Simulation summary

Crystal	Space group	Case	Theory	Density of states within about 0.2 eV of the Fermi level [states/eV per atom]
PtTe	P63/mmc	(10-10) surface, 14.6 Å film	DFT-PBEsol	0.551
Ti4FePd3(110) surface	P4/mmm, no. 123	film thickness 8.0 Å	DFT-r2SCAN	1.008